Simulation summary

compound  space group  case  functional  average electron effective mass [m_0]
monoclinic Ca₂Hf₂O₈Zr  C2/m  -  TASK  1.10
Ga4Se3S  P63mc  -  rev-vdW-DF2  0.13
rhombohedral AgBC₄N₃P  R3m  -  r2SCAN  3.06
CSe2  Pa-3  at 6 GPa  r2SCAN+rVV10  1.34
trigonal Ag₂SrTe₂  P-3m1  -  r2SCAN+D3(BJ)  0.14
Ca2CdSeO6  Fm-3m  -  SCAN  0.26
Ge3AsO4F3  R3  -  PBEsol  1.78
CdInAsTe  R3m  -  HSE06  0.03